CdBr2 (space group R-3m), 2D sheet, 1 layer by rVV10 => electron effective mass 0.36 m_e